Computed values

- 4H-silicon carbide, pair made of an As substitutional on Si and the H interstitial, 4H polytype, charge +1, spin 1/2, on the quasi-cubic site of Si, about Cs symmetry, nucleus: Si with 4 C at 1.87 to 1.88 Å and 1 H at 2.10 Å, 3.23 Å from the atom with the most spin, mean of 2 alike: DD-PBE0 on HSE06 geometries (remark: this charge is never the stable one) spin density integrated over the atom's Voronoi cell 0.010 electrons
- α-quartz SiO2 (P3221), interstitial O next to interstitial O, charge 0, spin 1, about C1 symmetry, nucleus: Si with 4 O at 1.60 to 1.62 Å, 2.82 Å from the atom with the most spin: DD-PBE0 on HSE06 geometries spin density integrated over the atom's Voronoi cell 0.000 electrons
- monoclinic hafnium dioxide (#14), B interstitial, charge 0, spin 1/2, about C1 symmetry, nucleus: Hf with 7 O at 2.04 to 2.23 Å, 2.97 Å from the atom with the most spin: HSE06 hybrid DFT (remark: this charge is never the stable one) spin density integrated over the atom's Voronoi cell 0.017 electrons, net s-electron spin within the atom's projector augmented-wave sphere 0.001 electrons, integrated p spin density inside the atomic PAW sphere 0.001 electrons, N_d↑ − N_d↓ in the atom's PAW sphere 0.016 electrons
- silicon, Se–vacancy pair, charge +1, spin 1/2, about Cs symmetry, nucleus: Se with 3 Si at 2.43 to 2.44 Å, part of the defect, 3.9 Å from the atom with the most spin: PBEsol on HSE06 geometries spin density integrated over the atom's Voronoi cell 0.010 electrons
- β-silicon nitride (#176), pair made of an O substitutional on N and a P substitutional on Si, charge -1, spin 1/2, on the N site with 3 Si at a mean 1.73 Å, about C1 symmetry, nucleus: Si with 4 N at 1.72 to 1.74 Å, 2.58 Å from the atom with the most spin: r2SCAN on HSE06 geometries (remark: this charge is never the stable one) spin density integrated over the atom's Voronoi cell 0.043 electrons
- zinc blende GeSi (#216), Fe interstitial, an ordered alloy, charge +1, spin 3/2, about C3v symmetry, nucleus: Si with 4 Ge at 2.40 Å, 4.62 Å from the atom with the most spin, mean of 3 alike: DD-PBE0 on HSE06 geometries spin density integrated over the atom's Voronoi cell 0.005 electrons